Computed values

When amorphous Si-Ba-O-N (cation ratio Si:Ba = 65:35, N/(N+O) = 0.55) is calculated with r²SCAN+rVV10 (remark: a learned potential made the glass), the mass density (ρ) is 4.053 g/cm3, the Young's modulus of elasticity is 90.7 GPa, the cation coordination number (mean) is 5.18, the average bond length is 2.288 Å and the formation energy per atom is -2.03 eV atom⁻¹.
When amorphous Si92Ca8 oxide is calculated with r²SCAN with HSE06's shift (remark: a learned potential made the glass), the calculated Tauc optical gap is 7.27 eV and the index of refraction (n) for 633 nm light is 1.503.